tetragonal NbRh₂Al in #123 was studied in HSE06 hybrid DFT, where its density of states within about 0.4 eV of the Fermi level equals 0.432 states/eV per atom.
NbMoCo5Al in Amm2 was studied in GGA-PBEsol, where its density of states within about 0.4 eV of the Fermi level equals 0.869 states/eV per atom.
Ge replacing Sn in orthorhombic Cu₂ZnSnS₄ in #31 (1/4 substitution) was studied in r2SCAN meta-GGA, where its theoretical gap between filled and empty levels equals 0.507 eV.
The (010) surface plane of orthorhombic Mg₄La₂PtPd in #38 (4.3 Å slab) was studied in HISS (remark: doubtful), where its work function equals 2.74 eV.
Within DFT-LDA, Ga replacing Si in cubic IrNiSi in #216 (1/8 substitution) (remark: doubtful: it includes the strain energy of another functional's geometry) is found to have a substitution energy of 1.84 eV.
monoclinic Cs₂SrSn₂S₄ in #12 was studied in evGW0@PBEsol, where its theoretical band gap equals 1.86 eV.
The (010) surface of Sr2SiO4 in Fddd (5.1 Å film) was studied in GGA-PBEsol, where its ionization energy equals 5.13 eV.
tetragonal RuB in #109 was studied in GGA-PBEsol, where its volume equals 10.0 Å³/atom.
Within PET-MAD-S 1.6 (machine-learned potential), tetragonal La₄SnPbGe₄ in #83 is found to have a formation energy of -0.87 eV/atom.
Within GGA-PBEsol, Bi substituting for As (site 1 of 2) in Y8SiAs4S3 in R-3m (1 in 8) is found to have a density of states within about 0.4 eV of the Fermi level of 0.249 states/eV per atom.
Within HSE06 hybrid DFT, TiRhAs in F-43m is found to have a longitudinal speed of sound in a polycrystal of 5.946 km/s, a transverse speed of sound in a polycrystal of 2.945 km/s and an elastic Debye temperature of 386.9 K.
Within r2SCAN meta-GGA, a neutral H interstitial in La2Pd3Ga4Sn in P-4m2 (30-atom cell) is found to have a density of states within about 0.4 eV of the Fermi level of 0.470 states/eV per atom.
Within mTASK, Sn replacing Ti in L12 TiPd₃ in #221 (1/8 substitution) (remark: doubtful: the average over energy may be far from the value at the Fermi level itself, and can even change the other way) is found to have a density of states within about 0.4 eV of the Fermi level of 0.438 states/eV per atom.
Within GGA-PBEsol, the (100) surface plane of tetragonal Rh₂AgGa₂ in #127 (10.6 Å slab) is found to have a surface energy of 1.88 J/m2.
Within GGA-PBEsol, monoclinic V₃WCr in #12 is found to have a density of states within about 0.2 eV of the Fermi level of 1.013 states/eV per atom, a shear modulus (Hill average) of 65.33 GPa, a Young's modulus (Hill average) of 179.4 GPa, a Poisson's ratio (Hill average) of 0.373, a longitudinal speed of sound in a polycrystal of 5.715 km/s and a transverse speed of sound in a polycrystal of 2.575 km/s.
The (101) surface plane of tetragonal Mn₂GeSe₄ in #121 (15.2 Å slab) was studied in GGA-PBEsol (remark: not the ground state), where its net magnetic moment equals 1.42 μB/atom.